Calculated properties

compound & symmetry & system & functional & remark & result \\
\hline
monoclinic hafnium oxide & #14 & nearest-neighbor Sn_Hf–Lu_Hf pair, charge 0, spin 1/2, about C1 symmetry, nucleus: O with 1 Sn at 2.01 Å, 1 Hf at 2.10 Å, 1 O at 2.24 Å and 1 Lu at 2.39 Å, 2.24 Å from the atom with the most spin & HSE06 & - & atomic p spin population ρ_p (PAW sphere) 0.324 electrons \\
conversion of surface-bound HCOOH to surface-bound CHOH and one O adatom on Ir(211) with acac preadsorbed at an areal density of 1.6 nm⁻² & - & 1.82 nm² cell, acac: acetylacetonate & harmonic transition-state theory on rev-vdW-DF2 & this method missed its lab check on clean surfaces' barriers; the layer has a lower arrangement that the search missed; counts from the reactant's rearranged layer; the top may be too high, as its layer is in a higher form than the reactant's; the search may have missed a lower arrangement of the layer & log10 of the backward rate constant in site⁻¹ s⁻¹ at 300 °C and unit coverages 0.1 \\
corundum (alumina) & - & Cr_Al center, charge +2, spin 1/2, about C1 symmetry, nucleus: O with 3 Al at 1.88 to 2.02 Å and 1 Cr at 1.96 Å, 1.96 Å from the atom with the most spin & HSE06 & - & isotropic hyperfine interaction with the oxygen-17 nucleus -0.71 MHz; anisotropic part b of the ¹⁷O hyperfine interaction (A∥ = a_iso + 2b) -4.42 MHz; nuclear quadrupole coupling constant of ¹⁷O 3.51 MHz; EFG asymmetry parameter η 0.79; Voronoi spin population of the atom 0.003 electrons; atomic p spin population ρ_p (PAW sphere) -0.003 electrons \\
AlH(CH3)2* → AlH(CH3)* + CH3* on RuAl(100) with Al termination and a PF3 precoverage of 1.9 per nm² & - & 1.07 nm² cell & RPBE//rev-vdW-DF2 & - & reverse barrier referenced to the products adsorbed separately 0.49 eV; E_a,app (from the gas-phase reactant) -0.51 eV; change in transition-state energy from the clean surface, with both energies relative to the gas 0.09 eV \\
t-Hf0.5Zr0.5O2 (100) slab in vacuum (P42/nmc, 8 cation layers) & - & indexed on a 3.6 × 3.6 × 5.2 Å cell, Hf and Zr in alternate planes, with 1 × (3 O replaced by 2 N) on each face per 37 Å² cell & HSE06 on r²SCAN+rVV10 geometries & not checked against measurements; it may have no barrier to the lower form; only metastable; the k-mesh can miss a band edge & χ (from bulk CBM, face with higher E_vac) 1.14 eV; depth of the bulk conduction band minimum below vacuum on the lower-vacuum-level side 0.90 eV \\
R3m InGaZnO4 with 11.1% of the Zn atoms replaced by Y (1.4×10²¹ cm⁻³) & - & crystal with Ga and Zn in separate layers, periodic array of neutral dopants, at the undoped r2SCAN lattice, no spin-orbit coupling & HSE06 on r²SCAN geometries & this method missed its lab check & calculated doping-induced band gap change between the host-like band edges 0.034 eV \\
Ge-Si bond oxidation in an aqueous medium with H2O2 as the oxidizing agent (SiGe represented by a Ge(OH)F2-SiH3 cluster) & - & 3 further explicit waters, etchant at 1 mol/L, multistep oxidation & LC-ωPBE-D3(BJ)/SMD//B3LYP-D4 & this method missed its lab check & G(reactant complex) − G(separated reactants) at 25 °C 22.3 kJ/mol; Gibbs energy of the first intermediate relative to the separated reactants (with the bond broken and nothing in its place, 25 °C) 2.1 kJ/mol; free energy of INT2 (bond broken, no replacement group bound) with respect to the isolated reactants at 25 °C -11.0 kJ/mol; Gibbs energy of the third transition state relative to the separated reactants (Si-O forms, Si-O breaks and 2 H transfers, 25 °C) 50.8 kJ/mol; Gibbs free energy of INT3 relative to the free reactants at 25 °C (bond broken, nothing put in its place) -7.4 kJ/mol; ΔG(isolated reactants → TS4 with 2 H transfers) at 25 °C -5.0 kJ/mol \\
nitrogen dangling bond with two Si neighbours and one Ga neighbour plus an added F atom, near the interface of Si3N4 grown on the polar faces of Al0.25Ga0.75N & - & 1.4 Å into the amorphous Si3N4 from interface 1, the metal face, (0001), of Al0.25Ga0.75N against Si3N4 & HSE06 & one site in one model & net spin magnetic moment in charge state +1 1 μ_B; shortest interatomic distance from the F atom to a bonded neighbour, N, charge state +1 1.442 Å; intrinsic atomic orbital (IAO) partial charge of F in charge state +1 -0.21 e; peak single-atom spin from Hirshfeld population analysis, on N, in the +1 charge state 0.59 μ_B \\